Sc8Ti9WB36 (space group R-3m) was studied in r²SCAN, where its shear modulus equals 248 GPa and its E-modulus equals 550 GPa.
V5C2 (space group C2/c) was studied in PBEsol, where its shear modulus equals 123 GPa and its E-modulus equals 321 GPa.
Within r2SCAN+rVV10, CuC2N4H3 (space group P21/c) is found to have a shear modulus of 13 GPa and an E-modulus of 35 GPa.
LuAgPb (space group P-62m) was studied in r²SCAN, where its shear modulus equals 34 GPa and its E-modulus equals 89 GPa.
Within r²SCAN, Sr4Sn11MoO16 (space group P1) is found to have a shear modulus of 18 GPa and an E-modulus of 46 GPa.
SrCr10O15 (space group Cmce) was studied in r2SCAN+U, where its shear modulus equals 85 GPa and its E-modulus equals 219 GPa.
Ca4AuCd3 (space group P4/mmm) was studied in r²SCAN, where its shear modulus equals 20 GPa and its E-modulus equals 52 GPa.
Ta5Si3N (space group P63/mcm) was studied in r²SCAN, where its shear modulus equals 134 GPa and its E-modulus equals 339 GPa.
Ti3SiN (space group Cmcm) was studied in r²SCAN, where its shear modulus equals 119 GPa and its E-modulus equals 295 GPa.
Within r2SCAN+U, Ni5HfO4(BO3)2 (space group Pnma) is found to have a shear modulus of 81 GPa and an E-modulus of 211 GPa.
forsterite (Mg2SiO4) (space group Pnma) was studied in r²SCAN, where its shear modulus equals 84 GPa and its E-modulus equals 208 GPa. Experimentally, Mg2SiO4 (Pnma) has a shear modulus of 81.4 GPa (forsterite) and a Young's modulus of 201 GPa (orthorhombic, 293 K, polycrystal average from single-crystal data).
HgCd5O6 (space group C2/m) was studied in r²SCAN, where its shear modulus equals 38 GPa and its E-modulus equals 104 GPa.
PdGeSb (space group P21/c) was studied in r2SCAN+rVV10, where its shear modulus equals 49 GPa and its E-modulus equals 127 GPa.
Within r²SCAN, Ag16ZnGa6B8PoS32 (space group I-4) is found to have a shear modulus of 16 GPa and an E-modulus of 45 GPa.
Within r²SCAN, Li24CrNb7O28 (space group P1) is found to have a shear modulus of 60 GPa and an E-modulus of 151 GPa.
La2Pd4Ga3 (space group Cmce) was studied in r²SCAN, where its shear modulus equals 28 GPa and its E-modulus equals 76 GPa.